Calculated properties

Formula & Space group & Functional & Average interband ε₂ between 800 and 2500 nm \\
\hline
Ti-Cu-Ga compound Ti$_3$Cu$_2$Ga & P4/mmm & r²SCAN & 34 \\